{"formula": "Bi2TlCa", "sg": "P4/mmm, #123", "xc": "r2SCAN+rVV10", "B0 [GPa]": 44}
{"formula": "Ni6O7", "sg": "P-1, #2", "xc": "r2SCAN+U", "B0 [GPa]": 177}
{"formula": "CuCrP2S6", "sg": "C2/c", "xc": "r2SCAN+rVV10", "B0 [GPa]": 38}
{"formula": "Zr3GaS3", "sg": "P2_1/m, #11", "xc": "DFT (r2SCAN)", "B0 [GPa]": 79}
{"formula": "Hg4SiS6", "sg": "Cc", "xc": "r2SCAN+rVV10", "B0 [GPa]": 44}
{"formula": "Mo6SrTe6", "sg": "P-6, #174", "xc": "r2SCAN+rVV10", "B0 [GPa]": 44}
{"formula": "Sn11RhO24", "sg": "Pmmm, #47", "xc": "DFT (r2SCAN)", "B0 [GPa]": 211}
{"formula": "Mn2FeCo", "sg": "F-43m", "xc": "DFT (r2SCAN)", "B0 [GPa]": 122}
{"formula": "Sr2NiTaO6", "sg": "I4/m", "xc": "DFT (r2SCAN)", "B0 [GPa]": 168}
{"formula": "ScB12 (scandium dodecaboride)", "sg": "Fm-3m, #225", "xc": "r2SCAN+rVV10", "B0 [GPa]": 226}
{"formula": "Zn3TeS2", "sg": "Cmc2_1, #36", "xc": "r2SCAN+rVV10", "B0 [GPa]": 69}
{"formula": "Pt2RbTe3", "sg": "R-3m, #166", "xc": "r2SCAN+rVV10", "B0 [GPa]": 29}
{"formula": "RhGdTe", "sg": "P6_3mc, #186", "xc": "DFT (r2SCAN)", "B0 [GPa]": 97}
{"formula": "Mg3V2O8 (magnesium orthovanadate)", "sg": "Cmce, #64", "xc": "DFT (r2SCAN)", "B0 [GPa]": 120}
{"formula": "Sc3Ge7", "sg": "Cmmm, #65", "xc": "DFT (r2SCAN)", "B0 [GPa]": 86}
{"formula": "AlLa2Ge2", "sg": "Immm, #71", "xc": "DFT (r2SCAN)", "B0 [GPa]": 70}
{"formula": "BaSi2O5 (barium disilicate)", "sg": "Pnma, #62", "xc": "r2SCAN+rVV10", "B0 [GPa]": 60}
{"formula": "Zn12Ca", "sg": "I4/mmm, #139", "xc": "DFT (r2SCAN)", "B0 [GPa]": 82}
{"formula": "Ru3Ge7", "sg": "Im-3m", "xc": "DFT (r2SCAN)", "B0 [GPa]": 147}
{"formula": "SnPd2Lu2", "sg": "P4/mbm, #127", "xc": "DFT (r2SCAN)", "B0 [GPa]": 104}
{"formula": "ThSm3N4", "sg": "Cmmm, #65", "xc": "DFT (r2SCAN)", "B0 [GPa]": 165}
{"formula": "VSCl", "sg": "Pmmn, #59", "xc": "r2SCAN+D4", "B0 [GPa]": 30}
{"formula": "NdFeO3", "sg": "Pnma", "xc": "r2SCAN+U+rVV10", "B0 [GPa]": 189}
{"formula": "VP2O7", "sg": "Fdd2, #43", "xc": "r2SCAN+U", "B0 [GPa]": 50}
{"formula": "Sr3SbBO3", "sg": "P63/mmc", "xc": "DFT (r2SCAN)", "B0 [GPa]": 57}
{"formula": "V8MgCa7O16", "sg": "C2/m, #12", "xc": "DFT (r2SCAN)", "B0 [GPa]": 153}
{"formula": "GaZnON", "sg": "Pmc2_1, #26", "xc": "DFT (r2SCAN)", "B0 [GPa]": 160}
{"formula": "Cr2B3", "sg": "Cmcm", "xc": "DFT (PBEsol)", "B0 [GPa]": 316}
{"formula": "Ga2La4O", "sg": "I4/mmm, #139", "xc": "r2SCAN+rVV10", "B0 [GPa]": 61}
{"formula": "Al6WZr", "sg": "P4/mmm, #123", "xc": "DFT (r2SCAN)", "B0 [GPa]": 132}
{"formula": "TaCuRb2Se4", "sg": "Fddd, #70", "xc": "r2SCAN+rVV10", "B0 [GPa]": 22}
{"formula": "ZnCdTeSe", "sg": "R3m, #160", "xc": "r2SCAN+rVV10", "B0 [GPa]": 53}